First-principles data

compound  system  functional  remark  ΔG of reaction (25 °C) [kJ mol⁻¹]  electronic reaction energy ΔE [kJ mol⁻¹]
HF + Te(GeH3)(GeH2OH) reaction yielding TeH(GeH3) + GeH2F(OH) in water  solutes in molecular (undissociated) form, 1 M in pure water, implicit solvation only  ωB97M-V/SMD//B3LYP-D4  checked against only a few measurements; the continuum hydrates HF too weakly  -14.3  1.2